Compound, Space group, Functional, Bulk modulus B0 [GPa]
SnPd2Cu, "P4/mmm, No. 123", DFT (PBEsol), 167